r2SCAN+U run on W3O8 in Pbam finished: K0 = 193 GPa
r2SCAN+rVV10 run on La4RhPTe2 in P2/m finished: occupied P 3p band center relative to the Fermi level = -2.62 eV, Te 5s PDOS per atom integrated over occupied states = 1.6, occupied Te 5s band center relative to the Fermi level = -11.71 eV, Te 5p PDOS per atom integrated over occupied states = 4.4, occupied Te 5p band center relative to the Fermi level = -3.41 eV
r2SCAN run on Y3ScCu2 in Pmc2_1 finished: average QTAIM charge of Y = 1.13 e, average QTAIM charge of Sc = 1.16 e, average QTAIM charge of Cu = -2.27 e
r2SCAN+rVV10 run on Ba4TeSe3 in I4/mmm finished: closest Ba–Se contact distance = 3.24 Å, closest Ba–Te contact distance = 3.36 Å
r2SCAN+rVV10 run on Sr3Pd2Sb4 in C2/m finished: perceptual lightness L* = 71, colour parameter a* = 2, CIELAB yellow-blue coordinate b* = 0.00, chroma (C*ab) = 2
GW (G0W0 from r2SCAN) run on GeSiSe3 in C2/m finished: calculated smallest direct band-gap energy Eg,dir = 1.94 eV, quasiparticle residue at the top of the valence band = 0.77, Z factor at the conduction band edge = 0.79, calculated band gap with SOC = 1.92 eV, calculated minimum direct band gap with spin-orbit coupling = 1.94 eV
r2SCAN+U shifted to the HSE06 gap run on K3PbMn2F9 in P-3m1 finished: n⊥c (λ = 589 nm) = 1.55, index of refraction for c-polarized light (589 nm) = 1.56
r2SCAN run on Bi2ScAlO6 in P2_1/c finished: conduction-band density-of-states effective mass = 0.79 mₑ, effective conduction band density of states (300 K) = 1.8e+19 per cm³, energy offset of the second conduction band from the first = 0.06 eV, effective mass of holes = 1.3 mₑ, valence-band density-of-states effective mass = 2.2 mₑ, effective density of states for holes at room temperature = 8.3e+19 per cm³
r2SCAN run on Y8NiSe4S3 in R-3m finished: hyperbolic bandwidth = 0.00 eV, average imaginary part of the interband relative permittivity (800–2500 nm) = 25
r2SCAN run on Y5TiAs6 in C2/m finished: free-carrier plasma energy without interband screening = 2.72 eV, lowest of the three principal unscreened plasma energies = 2.55 eV, lowest-energy plasmon = 16.65 eV, total solar absorptance of an opaque surface = 61 %, daylight transmission at 10 nm thickness = 34 %, hyperbolic bandwidth = 0.00 eV
r2SCAN run on LaHoPdSe3 in P2_1/m finished: E(VB) − E(VB−1) = 0.29 eV
r2SCAN+rVV10 run on KAlH4P4O14 in P-1 finished: average volume of potassium atoms by Bader partitioning = 19.7 Å3, average volume of aluminum atoms by Bader partitioning = 3.1 Å3, average volume of hydrogen atoms by Bader partitioning = 1.2 Å3, average volume of phosphorus atoms by Bader partitioning = 2.8 Å3, average volume of oxygen atoms by Bader partitioning = 15.7 Å3
HSE06 run on Cs3Nb2AsSe11 in Cc finished: calculated smallest direct band-gap energy Eg,dir = 2.05 eV, calculated band gap with SOC = 1.92 eV
r2SCAN+U run on CoMn3O8 in P6_3mc finished: Vzz(Co) = 14.1 ×10²¹ V/m², asymmetry parameter of the electric field gradient at Co = 0.00, magnitude of the Co quadrupole coupling constant = 144 MHz, highest Co NQR frequency = 30.8 MHz, Vzz(Mn) = -1.58 ×10²¹ V/m², asymmetry parameter of the electric field gradient at Mn = 0.99
r2SCAN run on CaIrGe2 in Immm finished: closest Ir–Ge contact distance = 2.46 Å, closest Ca–Ge contact distance = 2.98 Å, closest Ca–Ir contact distance = 3.22 Å
r2SCAN run on Y3In4 in R-3 finished: perceptual lightness L* = 80, colour parameter a* = 0.00, CIELAB yellow-blue coordinate b* = 2, chroma (C*ab) = 2
r2SCAN run on Ca2AgZn3Al4 in P-4m2 finished: shear elastic modulus = 34.1 GPa, elastic modulus (E) = 87.3 GPa, Poisson's ratio (μ) = 0.28, density ρ = 4.18 g/cm3, incompressibility K = 66.0 GPa, AU = 0.18
r2SCAN run on BaRhSn5 in P4/mmm finished: hyperbolic bandwidth = 0.00 eV, average imaginary part of the interband relative permittivity (800–2500 nm) = 52
r2SCAN+rVV10 run on La8AsSe3S4 in R-3m finished: ratio of absorption cross-section to particle volume for a small sphere suspended in water at wavelengths of 400 to 700 nm = 26 μm²/μm³, ratio of absorption cross-section to particle volume for a small sphere suspended in water at wavelengths of 700 to 1350 nm = 22 μm²/μm³
r2SCAN+rVV10 run on Li3La2NpSe6 in C2/m finished: electron effective mass along [010] = 0.51 mₑ, electron effective mass along [10−1] = 0.51 mₑ, me* at 4° from [101] = 0.52 mₑ
r2SCAN run on Nb2NiRh3 in Cmmm finished: average volume of niobium atoms by Bader partitioning = 12.7 Å3, average volume of nickel atoms by Bader partitioning = 11.8 Å3, average volume of rhodium atoms by Bader partitioning = 16.5 Å3
r2SCAN run on Fe2Pd6Au in C2/m finished: Vzz(Fe) = -2.14 ×10²¹ V/m², asymmetry parameter of the electric field gradient at Fe = 0.40
r2SCAN run on KEr(SeO4)2 in P-3 (remark: 4f levels left out) finished: energy above the ground-state hull = 0.0 meV atom⁻¹, density ρ = 4.11 g/cm3
r2SCAN+rVV10 run on Y2SnI2 in R-3m finished: Vzz(Y) = 0.44 ×10²¹ V/m², asymmetry parameter of the electric field gradient at Y = 0.00, Vzz(Sn) = -0.33 ×10²¹ V/m², asymmetry parameter of the electric field gradient at Sn = 0.00, Vzz(I) = -2.45 ×10²¹ V/m², asymmetry parameter of the electric field gradient at I = 0.00